{"compound": "PtIn2/InGaP2(110) Schottky contact", "method": "r2SCAN with HSE06 band edges", "remark": "this method failed its lab check", "n-type SBH [eV]": 1.02, "p-type SBH [eV]": 0.71}
{"compound": "cubic MgAg(110) on top of hexagonal Na3P(10-11)", "method": "r2SCAN+rVV10", "shortest distance across the interface [Å]": 2.67, "dipole-induced potential shift at the interface [eV]": 2.31}